amorphous In-Ga-Zn oxide (In:Ga:Zn = 2:1:1), In atom (with a share of the trapped electrons; neighbours O at 2.16, 2.17 and 2.38 Å; nearest metal Zn at 2.71 Å; 5.19 Å from the defect) at interstitial H (charge -1; as a hydroxyl; nearest metals In at 2.5 Å, In at 2.7 Å, Zn at 2.8 Å, Zn at 2.8 Å and In at 2.9 Å) / DFT (r2SCAN) (remark: not checked against measurements; a learned potential made the glass; the structure isn't a minimum in HSE06; metals trap two of the electrons, and in HSE06 such forms are almost never as stable as charge +1; includes a lasting rearrangement of the glass; without the cell's charged background, about 0.2 eV higher per unit of positive charge; with the core hole its sign may differ) / initial-state In 1s binding-energy shift (relative to its element's mean in the defect-free film): 0.24 eV / initial-state In 1s binding-energy shift (relative to the same atom without the defect): 0.60 eV
self-trapped holes (a peroxide at charge +2) in amorphous InGaZnO4 of low density (4.75 g/cm³), on atoms within a few Å of an O site at the top of the valence band, originally bonded to Zn at 1.92 Å, Zn at 1.94 Å, In at 2.12 Å, Fermi level at the conduction band minimum, against the perfect film / hybrid DFT (HSE06) (remark: a learned potential made the glass; not checked against measurements, and a related check on crystals missed; one site in one model; includes a lasting rearrangement of the glass) / formation energy (charge +2): 3.58 eV
(32-54) twin-matrix interface in HCP ruthenium / DFT (r2SCAN) / shortest Ru-Ru distance: 2.29 Å
a-InZnO (In:Zn = 1:2), Zn atom (bonded to 4 O; to 3 O without the defect; 2.39 Å from the defect) at interstitial H (charge -1; as a hydroxyl; nearest metals Zn at 2.3 Å, Zn at 2.4 Å, Zn at 2.5 Å, In at 2.8 Å and Zn at 3.0 Å) / HSE06 on r2SCAN geometries (remark: such values missed their lab check; a learned potential made the glass; metals trap two of the electrons, and in HSE06 such forms are almost never as stable as charge +1) / quadrupole coupling C_Q of ⁶⁷Zn: 14.1 MHz
amorphous In-Ga-Zn oxide (In:Ga:Zn = 4:2:3), O atom (of a hydroxyl; neighbours Zn at 2.03 Å (which has 4 O), Zn at 2.05 Å (5 O), In at 2.26 Å (5 O); H at 0.979 Å; 0.98 Å from the defect) at interstitial H (charge +1; as a hydroxyl; nearest metals Zn at 2.3 Å, Zn at 2.4 Å, Zn at 2.4 Å, In at 2.5 Å and Ga at 3.0 Å) / LAK ΔSCF on r2SCAN geometries (remark: a learned potential made the glass; without the cell's charged background, about 0.2 eV higher per unit of positive charge) / core-level O 1s binding-energy shift (relative to its element's mean in the defect-free film): 1.75 eV
In-Ga-Zn oxide (amorphous, 2:1:3 metal atomic ratio), Zn atom (neighbours O at 1.93, 1.93, 1.98 and 2.01 Å; nearest metal Zn at 2.84 Å; 4.86 Å from the defect) at an O vacancy (charge +1; the missing O was bonded to 1 In and 2 Zn; nearest metals In at 1.4 Å, Zn at 2.5 Å, Zn at 2.8 Å, In at 3.0 Å and Zn at 3.2 Å) / HSE06 on r2SCAN geometries (remark: not checked against measurements; a learned potential made the glass; the isotropic part lacks core polarization; this form is never the stable one in HSE06) / isotropic ⁶⁷Zn hyperfine coupling: 17.8 MHz / principal ⁶⁷Zn hyperfine value (smallest in size): 16.4 MHz / principal ⁶⁷Zn hyperfine value (middle in size): 16.5 MHz / principal ⁶⁷Zn hyperfine value (largest in size): 20.4 MHz
IrAl [Pm-3m], free-standing 0.45 nm thick (100) film, 3 atomic layers, both faces Al-terminated / DFT (r2SCAN) / relaxed interlayer spacing (layers 1 and 2 from the top): 1.520 Å / relaxed interlayer spacing (layers 2 and 3 from the top): 1.520 Å
gaseous Mo(cod)(CO)4⁻, doublet, anion of: tetracarbonyl(1,5-cyclooctadiene)molybdenum / ωB97X-D3(BJ) / Hirshfeld charge on the Mo atom: 0.28 e / Hirshfeld charge on the 1,5-cyclooctadiene ligand: -0.42 e / least positive Hirshfeld charge on one carbonyl ligand: -0.27 e / most positive Hirshfeld charge on one carbonyl ligand: -0.18 e / Hirshfeld spin population on the Mo atom: 0.09 / Hirshfeld spin population on the 1,5-cyclooctadiene ligand: 0.25
rutile SnO<sub>2</sub> [P4<sub>2</sub>/mnm], magnesium-for-tin substitution, charge -1, spin 1/2, about Cs symmetry, nucleus: Sn with 6 O at 1.99 to 2.17 Å, 2.17 Å from the atom with the most spin / hybrid DFT (HSE06) (remark: the isotropic part lacks core polarization) / principal ¹¹⁹Sn hyperfine value (smallest in size): 96.5 MHz / principal ¹¹⁹Sn hyperfine value (middle in size): 102 MHz / principal ¹¹⁹Sn hyperfine value (largest in size): 117 MHz
dissociation of SiH<sub>2</sub>Br<sub>2</sub>* into SiH<sub>2</sub>Br* and Br* on Si-terminated hexagonal MoSi<sub>2</sub>(10-11) / harmonic transition-state theory on r2SCAN+rVV10//rev-vdW-DF2 (remark: the same calculation in rev-vdW-DF2 missed its lab check on barriers; the saddle is mainly another motion than the bond's breaking; further bonds break past the saddle) / log10 of the forward rate constant in s⁻¹ (200 °C): 9.4 / log10 of the forward rate constant in s⁻¹ (300 °C): 9.8 / log10 of the forward rate constant in s⁻¹ (400 °C): 10.1 / log10 of the reaction probability per collision from the gas (300 °C): -2.6
amorphous HfO<sub>2</sub> with 6.7 OH/nm², reaction [C4H11O3P]* + Ru(tmm)(CO)3 → [C4H11O3P]Ru(tmm)(CO)2* + CO (Ru(tmm)(CO)3 = tricarbonyl(trimethylenemethane)ruthenium) at a full inhibitor layer of butylphosphonic acid (bound by BuPO3H2 + OH* → PC4H10O3* + H2O; 3.3 per nm²), at a gas pressure of 10 Pa, in a 1.19 nm² simulation cell / transition-state theory on rev-vdW-DF2//r2SCAN+rVV10 (remark: not checked against measurements; one patch of a glass that a learned potential made; with estimated vibrations) / log10 of the net rate per site in s⁻¹, ignoring competing reactions (150 °C): -23.4 / log10 of the net rate per site in s⁻¹, ignoring competing reactions (250 °C): -19.0 / log10 of the net rate per site in s⁻¹, ignoring competing reactions (350 °C): -16.0
gas-phase ion-pair formation e⁻ + RuMeCl2 → RuMeCl⁺ + Cl⁻ + e⁻ / ωB97M-V//ωB97X-D3(BJ) (remark: not checked against measurements) / thermochemical threshold energy at 0 K: 8.19 eV